Calculated properties

r²SCAN predicts that GdPa₂O₆ (space group Immm) has a reflectance (450 nm) of 15 %, a reflectance (550 nm) of 13 %, a reflectance (633 nm) of 12 % and a reflectance (650 nm) of 11 %.

r²SCAN gives Pd4Au3Sn2 (space group C2/m) a reflectance (450 nm) of 47 %, a reflectance (550 nm) of 51 %, a reflectance (633 nm) of 59 % and a reflectance (650 nm) of 61 %.

r²SCAN predicts that LaRuIr₂Ga₄ (space group R-3m) has a reflectance (450 nm) of 48 %, a reflectance (550 nm) of 45 %, a reflectance (633 nm) of 49 % and a reflectance (650 nm) of 50 %.

r²SCAN predicts that ScCu₂Ga (space group P6₃/mmc) has a reflectance (450 nm) of 45 %, a reflectance (550 nm) of 46 %, a reflectance (633 nm) of 39 % and a reflectance (650 nm) of 37 %.

r²SCAN predicts that Er₂Ni₃B₆ (space group Cmmm) has a reflectance (450 nm) of 48 %, a reflectance (550 nm) of 52 %, a reflectance (633 nm) of 59 % and a reflectance (650 nm) of 59 %.

r²SCAN gives WPt₂ (space group I4/mmm) a reflectance (450 nm) of 58 %, a reflectance (550 nm) of 64 %, a reflectance (633 nm) of 68 % and a reflectance (650 nm) of 69 %.

r²SCAN gives MgNiZn (space group Imma) a reflectance (450 nm) of 56 %, a reflectance (550 nm) of 51 %, a reflectance (633 nm) of 55 % and a reflectance (650 nm) of 55 %.

r²SCAN gives Ca₈IrGa₂ (space group C2/m) a reflectance (450 nm) of 53 %, a reflectance (550 nm) of 53 %, a reflectance (633 nm) of 56 % and a reflectance (650 nm) of 56 %.